Compound & Symmetry & Method & Electronic DOS in a window of about ±0.4 eV centered on the Fermi energy [states/eV per atom] \\
\hline
W3C & Pnma & rev-vdW-DF2 & 0.451 \\